{"compound": "Pt₂Zn₃La", "space_group": "No. 191", "method": "DFT (PBE)", "remark": "doubtful: it includes the strain energy of another functional's geometry", "enthalpy of mixing ΔH_mix from the P6/mmm end members LaZn₅ and LaPt₅ [meV per atom]": -238.8}
{"compound": "Pt₃Zn₂La", "space_group": "No. 65", "method": "DFT (PBE)", "remark": "doubtful: it includes the strain energy of another functional's geometry", "enthalpy of mixing ΔH_mix from the P6/mmm end members LaZn₅ and LaPt₅ [meV per atom]": -218.4}